Computed values

[DFT-PBEsol] FeCo2NiB2 in Cm, point defect Al_Fe, 1 of 6 replaced: lattice constant a = 6.924 Å, lattice constant b = 4.183 Å, lattice constant c = 4.946 Å, mean distance from the doped site to its 15 nearest neighbours = 2.477 Å, change in volume per atom = 0.443 %
[DFT-r2SCAN] Ta2NbSi6 (001) in C222, thickness t = 19.7 Å: density of states within about 0.2 eV of the Fermi level = 0.523 states/eV per atom
[PET-OMat-S (machine-learned potential)] Al2InN3 (10-10) in P-3m1, thickness t = 5.2 Å: surface energy = 2.51 J/m²
[DFT-PBE] SrCu2Sb2 in P4/nmm, point defect Au_Cu (5-fold site), 25% Au doping: density of states within about 0.4 eV of the Fermi level = 0.284 states/eV per atom